Computed values

Sn2Mg2GeO8 in C2 was studied in HSE12s (remark: doubtful: it includes the strain energy of another functional's geometry), where its energy of mixing from Mg2Ge3O8 and Mg2Sn3O8 in the C2/m structure equals 19.71 meV/atom.